NiRuIr2 (No. 47) / DFT (r2SCAN) / magnitude of the Ru quadrupole coupling constant 4.77 MHz / highest nuclear quadrupole resonance frequency of ruthenium 1.38 MHz / zz component of the Ir electric-field-gradient tensor in its principal axis system 4.32 ×10²¹ V/m² / EFG asymmetry (Ir) 0.56 / magnitude of the Ir quadrupole coupling constant 85.2 MHz / highest nuclear quadrupole resonance frequency of iridium 44.8 MHz